Calculated properties

Compound; Case; Method; Remark; Result
the reaction CFO* → CF* + O* on Ir(100); -; RPBE//rev-vdW-DF2; -; activation energy (Ea) relative to the adsorbed reactant state 0.94 eV
RuCl2(CO)3* → RuCl2(CO)2* + CO* on NH-precovered Ru(0001) (7.9 NH/nm²); surface cell area 1.02 nm²; RPBE//rev-vdW-DF2; "the layer rearranges into a higher form than its reference, and a lower one may exist; the barrier may be too high, as the path starts above the reactants' lowest state"; activation energy (Ea) relative to the adsorbed reactant state 0.47 eV
SiHF2* dissociation to SiHF* + F* at the (100) surface of rhodium; -; RPBE//rev-vdW-DF2; "only an estimate, as no saddle converged; a reactant or product has no intact minimum; further bonds break past the saddle"; activation energy (Ea) relative to the adsorbed reactant state 0.15 eV
the reaction Mo(PF3)6* → Mo(PF3)5* + PF3* on Mo(110) precovered with 3.4 I per nm²; 1.75 nm² cell; r2SCAN+rVV10//rev-vdW-DF2; "the same calculation in rev-vdW-DF2 missed its lab check on clean surfaces' barriers; a ligand is bound by another atom than usual; the barrier may be too high, as the path starts above the reactants' lowest state; only an estimate, as no saddle converged"; activation energy (Ea) relative to the adsorbed reactant state 2.17 eV
dissociation of adsorbed CH2CHCCH into CHCHCCH* and H* on Al-terminated NiAl(100); -; optB88-vdW//rev-vdW-DF2; the same calculation in rev-vdW-DF2 missed its lab check; "activation energy (Ea) relative to the adsorbed reactant state 1.15 eV; apparent activation energy relative to the gas-phase reactant -2.69 eV"
SiHCH2CHCH2* dissociation to SiCH2CHCH2* and H* on NiSi(010) with mixed Ni/Si termination (indexed with b < a < c); -; RPBE//rev-vdW-DF2; -; activation energy (Ea) relative to the adsorbed reactant state 0.64 eV
bond-breaking step that turns adsorbed CH3CH2CCHCCHCH into adsorbed CH3CHCCHCCHCH plus hydrogen adatom on Co/Si-terminated CoSi2(110); -; RPBE//rev-vdW-DF2; -; activation energy (Ea) relative to the adsorbed reactant state 0.58 eV
the reaction Al(C2H5)(hfac)* → Al(C2H5)* + hfac* on Al/Cu-terminated θ-CuAl2(101); hfac: hexafluoroacetylacetonate; r2SCAN+rVV10//rev-vdW-DF2; "the same calculation in rev-vdW-DF2 missed its lab check; the surface itself rearranges"; activation energy (Ea) relative to the adsorbed reactant state 1.39 eV